{"formula": "monoclinic Al3In2Sc2As7", "sg": "Cm", "xc": "PET-OMat-S (machine-learned potential)", "incompressibility [GPa]": 70}
{"formula": "tetragonal CdK2GeO4", "sg": "I-4", "xc": "DD-RSH-CAM", "computed min. direct gap [eV]": 5.887}
{"formula": "hexagonal IrFe3", "sg": "P63/mmc", "xc": "revTPSS", "computed energy band gap [eV]": 0.00}
{"formula": "tetragonal Al2CuAgIr2", "sg": "P4mm", "xc": "PET-OMat-S (machine-learned potential)", "elastic stiffness constant C44 [GPa]": 75.11, "Poisson's ratio (Hill)": 0.335, "polycrystalline P-wave velocity [km s⁻¹]": 4.420, "transverse acoustic velocity v_T in polycrystalline form [km s⁻¹]": 2.201, "Debye characteristic temperature from elastic data [K]": 302.0}